Computed values

| Crystal | Symmetry | Theory | Remark | net spin moment [μB per atom] |
|---|---|---|---|---|
| spinel Cu2GeO4 | I41/amd | r2SCAN meta-GGA | - | 0.00 |
| Al4 C5 Hf2 | R-3m | r2SCAN meta-GGA | - | 0.00 |
| Rb2TeS4 | C2 | r²SCAN+rVV10 | - | 0.00 |
| Al5 Mn2 Sc1 | I4/mmm | r2SCAN meta-GGA | - | 0.00 |
| C15 TaV<sub>2</sub> | - | r2SCAN meta-GGA | - | 0.00 |
| Ni3 Ti2 Zn1 | P-3m1 | r2SCAN meta-GGA | the magnetic order is undecided | 0.00 |
| ordered Zr<sub>0.25</sub>Ti<sub>0.75</sub>N | Cmmm | DFT (PBEsol) | - | 0.00 |
| CaCu5 | P6/mmm | r2SCAN meta-GGA | - | 0.00 |
| O8 V3 Zn2 | P6<sub>3</sub>mc | r²SCAN+U | the magnetic order is undecided | 0.23 |
| P2Se3 | C2/m | r²SCAN+rVV10 | - | 0.00 |
| Al1 F6 Gd1 | Fm-3m | r2SCAN meta-GGA | the magnetic order is undecided | 0.88 |
| Nb1 S1 | P-6m2 | r2SCAN meta-GGA | - | 0.00 |
| ordered ScIn<sub>0.5</sub>Al<sub>0.5</sub> | P4/mmm | r2SCAN meta-GGA | - | 0.00 |
| Cs1 S2 Se1 Sn1 | P-1 | r²SCAN+rVV10 | - | 0.00 |
| Li2Mn3F8 | P-1 | r²SCAN+U | - | 0.38 |
| pyrite-type MnTe<sub>2</sub> | - | r2SCAN meta-GGA | - | 0.00 |
| PtIrO4 | Cmmm | r2SCAN meta-GGA | the magnetic order is undecided | 0.00 |
| Ge1 Pd1 Ti1 | Pnma | r2SCAN meta-GGA | - | 0.00 |
| Ir3 Si1 Zn2 | P-3m1 | r2SCAN meta-GGA | - | 0.00 |
| lacunar spinel GeV<sub>4</sub>S<sub>8</sub> | - | HSEsol | the magnetic order is undecided | 0.00 |
| Fe2 Si2 Y1 | I4/mmm | r2SCAN meta-GGA | - | 1.00 |
| Co2 Ga1 Ge1 | Fm-3m | r2SCAN meta-GGA | - | 0.36 |
| Mn2 O8 Sn3 | C2/m | r²SCAN+U | - | 0.00 |
| VMo2O6 | P42/mnm | HSE06 hybrid DFT | - | 0.00 |